{"formula": "MnTe2", "sg": "Cmcm", "case": "neutral Te interstitial, 24-atom cell, Mn-rich", "xc": "r2SCAN+rVV10", "remark": "doubtful: it includes the strain energy of another functional's geometry", "E_f [eV]": 3.25}
{"formula": "β-SnB4O7", "case": "Al incorporated on the B sublattice (site 1 of 2), site fraction 1/16", "xc": "HSE06 hybrid DFT", "remark": "doubtful: it includes the strain energy of another functional's geometry", "energy of substitution [eV]": -0.63}
{"formula": "orthorhombic YTaN2", "sg": "Pnma", "case": "Bi incorporated on the Y sublattice, site fraction 1/8", "xc": "HSE06 hybrid DFT", "energy of substitution [eV]": 6.83}
{"formula": "monoclinic Y2IrSi", "sg": "C2", "xc": "mBEEF", "mean density of states in a window of roughly ±0.4 eV centred on E_F [states/eV per atom]": 0.679}
{"formula": "ZrVO4", "sg": "C2/m", "case": "neutral Ar interstitial, 36-atom cell, from the pure elements", "xc": "DFT (PBEsol)", "E_f [eV]": 1.12}
{"formula": "rhombohedral Y8SiBi3Te4", "sg": "R-3m", "case": "neutral Te monovacancy (site 2 of 2), supercell of 32 atoms", "xc": "r2SCAN meta-GGA", "mean density of states in a window of roughly ±0.4 eV centred on E_F [states/eV per atom]": 0.385}
{"formula": "orthorhombic CaAg2Sn2", "sg": "Fmmm", "xc": "MS-PBEl", "mean density of states in a window of roughly ±0.4 eV centred on E_F [states/eV per atom]": 0.374}
{"formula": "monoclinic MgPb2Sn2Te5", "sg": "Cm", "xc": "HSE06 hybrid DFT", "calculated bandgap [eV]": 0.60}
{"formula": "rhombohedral RuCo3Ni3", "sg": "R3m", "case": "(11-20) surface plane, d_slab = 3.8 Å", "xc": "DFT (PBEsol)", "surface energy σ [J/m^2]": 2.79}
{"formula": "Ru3CoRh2Al6", "sg": "Cmmm", "xc": "AM05", "formation enthalpy [eV per atom]": -0.78}
{"formula": "triclinic RbGaBr6", "sg": "P1", "case": "S incorporated on the Br sublattice (site 3 of 6), site fraction 1/18", "xc": "DFT (PBEsol)", "energy of substitution [eV]": 2.38}
{"formula": "monoclinic PtSn2V2Se10", "sg": "Cm", "case": "isolated sheet, 2 monolayers", "xc": "HSE06 hybrid DFT", "remark": "not the ground state", "maximum site-projected spin moment [μ_B]": 1.813}
{"formula": "SrAlNbO5", "sg": "C2/c", "case": "neutral Al vacancy, 32-atom cell", "xc": "r2SCAN meta-GGA", "maximum site-projected spin moment [μ_B]": 0.736}
{"formula": "monoclinic Zn3Se2Te", "sg": "Cc", "xc": "r2SCAN+D4", "calculated lowest direct band-gap energy E_dir [eV]": 1.764}
{"formula": "tetragonal SrIn8", "sg": "I4/mmm", "case": "(100) surface plane, d_slab = 19.6 Å", "xc": "r2SCAN meta-GGA", "remark": "doubtful: the cells may differ in a second way, such as a distortion that only some of them made, so their differences needn't come from the stated change", "mean density of states in a window of roughly ±0.2 eV centred on E_F [states/eV per atom]": 0.475}
{"formula": "Cd5S3Te2", "sg": "R3m", "case": "(11-20) surface, 8.6 Å film", "xc": "DFT (PBEsol)", "conduction band minimum below the vacuum level [eV]": 4.17}
{"formula": "RbInP", "sg": "C2/m", "xc": "DFT (PBEsol)", "compression modulus [GPa]": 29}
{"formula": "Au6In2Sn", "sg": "C2/m", "case": "(100) surface, 8.7 Å film", "xc": "HISS", "remark": "doubtful", "mean density of states in a window of roughly ±0.2 eV centred on E_F [states/eV per atom]": 0.252}
{"formula": "CeRuAsO", "sg": "P4/nmm", "xc": "HSE06 hybrid DFT", "net magnetic moment μ [μB per atom]": 0.26}
{"formula": "orthorhombic NbVSi", "sg": "Pnma", "case": "(001) surface plane, d_slab = 15.7 Å", "xc": "N12", "calculated bandgap [eV]": 0.00}
{"formula": "orthorhombic TaRh", "sg": "Pmma", "xc": "PBEsol+SOC", "formation enthalpy [eV per atom]": -0.48}
{"formula": "monoclinic Ta3Mo", "sg": "C2/m", "case": "(100) surface plane, d_slab = 4.6 Å", "xc": "r2SCAN meta-GGA", "avg. NN distance r_NN [Å]": 2.644, "distance between the top and bottom atomic planes of the slab [Å]": 2.118, "shortest interatomic distance d_min [Å]": 2.621}
{"formula": "hexagonal SrHOCl", "sg": "P63mc", "case": "(11-20) surface plane, d_slab = 8.2 Å", "xc": "HISS", "remark": "doubtful: it includes the strain energy of another functional's geometry", "surface energy σ [J/m^2]": 0.45}
{"formula": "tetragonal Zn2SnSiAs4", "sg": "I-42m", "case": "(100) surface plane, d_slab = 5.7 Å", "xc": "HSE06 hybrid DFT", "surface energy σ [J/m^2]": 0.71}